HSE06+D3(BJ) predicts that Hf4NbS10 [C2/m] has a density of states within about 0.4 eV of the Fermi energy of 0.181 states/eV per atom. HSE06 predicts that ordered Hf<sub>0.5</sub>Ti<sub>0.5</sub>Al [P4/mmm] has a density of states within about 0.4 eV of the Fermi energy of 0.552 states/eV per atom. PBEsol predicts that Sn replacing Sb (site 1 of 3) in AgBa<sub>2</sub>Sb<sub>4</sub>Zn<sub>3</sub> [P-4m2] (25% Sn-doped) has a density of states within about 0.4 eV of the Fermi energy of 0.237 states/eV per atom. r2SCAN gives CoNiCuAl3 [P4mm] a density of states within about 0.4 eV of the Fermi energy of 0.297 states/eV per atom, a spin polarisation near the Fermi level of 9.66 % and a largest local spin magnetic moment μ<sub>spin</sub> of 0.678 μB. PBEsol gives Au<sub>3</sub>Co<sub>2</sub>Fe<sub>2</sub>Ni<sub>5</sub> [Cm] a density of states within about 0.4 eV of the Fermi energy of 0.919 states/eV per atom, a spin polarisation near the Fermi level of -61.24 %, a largest local spin magnetic moment μ<sub>spin</sub> of 2.816 μB and a ΔH<sub>mix</sub> relative to FeCoNi<sub>4</sub> (Amm2) and FeCoAu<sub>4</sub> (Amm2) of 37.41 meV atom⁻¹. WC gives Nb replacing Ta (next to 4 Co and 8 Ru) in CoRu<sub>5</sub>Ta<sub>2</sub> [P4/mmm] (25% Nb-doped) a density of states within about 0.4 eV of the Fermi energy of 1.147 states/eV per atom. HSE06 gives a neutral Ag-on-Cu antisite in Ag<sub>2</sub>Al<sub>2</sub>Cu [R3m] (simulation box of 35 atoms) a density of states within about 0.4 eV of the Fermi energy of 0.248 states/eV per atom. PBEsol predicts that Au<sub>5</sub>CaGe<sub>2</sub> [Immm] has a density of states within about 0.4 eV of the Fermi energy of 0.334 states/eV per atom. mBEEF gives AgAl<sub>4</sub>Cu<sub>2</sub> [R-3m] a density of states within about 0.4 eV of the Fermi energy of 0.271 states/eV per atom. HSE06 predicts that Zn substituting for In (site 2 of 2) in InGaSb2 [C222] (1 in 9) (remark: doubtful: the cells may differ in a second way, such as a distortion that only some of them made, so their differences needn't come from the stated change) has a density of states within about 0.4 eV of the Fermi energy of 0.364 states/eV per atom. r2SCAN gives Sr2Pt3PdAl4 [P-4m2] a density of states within about 0.4 eV of the Fermi energy of 0.461 states/eV per atom. HSE06 predicts that Ba<sub>3</sub>Nb<sub>2</sub>O<sub>9</sub>Ti [P-3m1] has a density of states within about 0.4 eV of the Fermi energy of 0.188 states/eV per atom. PBEsol gives a neutral Au monovacancy (site 3 of 3) in AlAu<sub>2</sub>Pd<sub>3</sub> [C2/m] (simulation box of 36 atoms) a density of states within about 0.4 eV of the Fermi energy of 0.313 states/eV per atom. PBEsol gives I replacing Te (12-fold site) in keithconnite (Pd<sub>20</sub>Te<sub>7</sub>) (site fraction 1/14) a density of states within about 0.4 eV of the Fermi energy of 0.451 states/eV per atom. r2SCAN gives In replacing Ge in Ge<sub>4</sub>TaZr<sub>5</sub> [P4/m] (site fraction 1/12) a density of states within about 0.4 eV of the Fermi energy of 0.624 states/eV per atom. r2SCAN-L predicts that Cd substituting for Zn (site 1 of 3) in CaZn11 [I41/amd] (1 in 22) has a density of states within about 0.4 eV of the Fermi energy of 0.198 states/eV per atom. TASK predicts that Co replacing Si in Mn5Si3-type Nb<sub>5</sub>Si<sub>3</sub> (site fraction 1/12) has a density of states within about 0.4 eV of the Fermi energy of 0.615 states/eV per atom. r2SCAN+rVV10 gives Ta replacing Zr in Fe<sub>3</sub>VZr<sub>2</sub> [R-3m] (site fraction 1/8) (remark: doubtful) a density of states within about 0.4 eV of the Fermi energy of 0.795 states/eV per atom, a spin polarisation near the Fermi level of 20.24 %, a total spin magnetic moment of the cell of 16.39 μB and a largest local spin magnetic moment μ<sub>spin</sub> of 2.451 μB. r2SCAN predicts that Al<sub>4</sub>HfNi<sub>2</sub>Y [Amm2] has a density of states within about 0.4 eV of the Fermi energy of 0.310 states/eV per atom. r2SCAN gives a neutral Co monovacancy (site 1 of 4) in Co<sub>8</sub>MoNbTa<sub>2</sub> [P3m1] (simulation box of 36 atoms) a density of states within about 0.4 eV of the Fermi energy of 1.160 states/eV per atom, a spin polarisation near the Fermi level of -18.95 %, a total spin magnetic moment of the cell of 34.88 μB and a largest local spin magnetic moment μ<sub>spin</sub> of 1.718 μB. MS2 predicts that a neutral S monovacancy in Co<sub>3</sub>S<sub>2</sub>Sn<sub>2</sub> [R-3m] (simulation box of 28 atoms) has a density of states within about 0.4 eV of the Fermi energy of 0.357 states/eV per atom, a spin polarisation near the Fermi level of 21.31 %, a total spin magnetic moment of the cell of 7.661 μB and a largest local spin magnetic moment μ<sub>spin</sub> of 1.424 μB. r2SCAN+D3(BJ) predicts that TaWV2Se8 [Imm2] has a density of states within about 0.4 eV of the Fermi energy of 0.337 states/eV per atom, a spin polarisation near the Fermi level of -0.50 % and a largest local spin magnetic moment μ<sub>spin</sub> of 1.121 μB. r2SCAN+SOC predicts that W replacing Ta in C<sub>5</sub>Si<sub>3</sub>TaTi [P3m1] (site fraction 1/4) has a density of states within about 0.4 eV of the Fermi energy of 0.170 states/eV per atom. PBEsol gives Pb replacing Al (site 1 of 4) in ordered Sr<sub>0.75</sub>Ca<sub>0.25</sub>Al<sub>2</sub> [P3m1] (site fraction 1/24) a density of states within about 0.4 eV of the Fermi energy of 0.497 states/eV per atom. HSE06 gives Sn replacing Al (9-fold site) in Al<sub>5</sub>Pd [I4/mcm] (site fraction 1/40) a density of states within about 0.4 eV of the Fermi energy of 0.209 states/eV per atom. r2SCAN+SOC predicts that a neutral Sr vacancy (next to 4 Au and 8 Ge) in Sr2AuGe3 [Fmmm] (24-atom cell) has a density of states within about 0.4 eV of the Fermi energy of 0.294 states/eV per atom. rVV10 predicts that a neutral Se monovacancy (site 1 of 3) in ordered MoSe<sub>1.5</sub>Te<sub>0.5</sub> [Pm] (simulation box of 24 atoms) has a density of states within about 0.4 eV of the Fermi energy of 0.432 states/eV per atom. HSE06 predicts that Pd replacing In in φ-AgIn<sub>2</sub> (site fraction 1/16) has a density of states within about 0.4 eV of the Fermi energy of 0.343 states/eV per atom. HSE03 gives Mn replacing Ir in GeIrMg [P4/nmm] (site fraction 1/8) a density of states within about 0.4 eV of the Fermi energy of 0.317 states/eV per atom, a spin polarisation near the Fermi level of 1.54 %, a total spin magnetic moment of the cell of 3.343 μB and a largest local spin magnetic moment μ<sub>spin</sub> of 3.903 μB. HISS predicts that a neutral Pd-on-Ti antisite in InPdTi [P6<sub>3</sub>/mmc] (simulation box of 36 atoms) has a density of states within about 0.4 eV of the Fermi energy of 0.419 states/eV per atom. HSE06 gives GeLa<sub>2</sub>Rh<sub>3</sub> [R-3m] a density of states within about 0.4 eV of the Fermi energy of 0.392 states/eV per atom. mBEEF gives a neutral Ag vacancy in Sc4AuAg2In [R-3m] (32-atom cell) a density of states within about 0.4 eV of the Fermi energy of 0.747 states/eV per atom.